Simulation summary

When chlorine impurity at the Σ5 (210)[001] symmetric tilt boundary in fcc copper (GB solute coverage = 1.17 atoms nm⁻²) is calculated with GGA-PBEsol (remark: the same calculation in r2SCAN missed its lab check), the segregation energy at the most stable site, relative to the most stable site in bulk Cu (negative = bound) is -1.08 eV.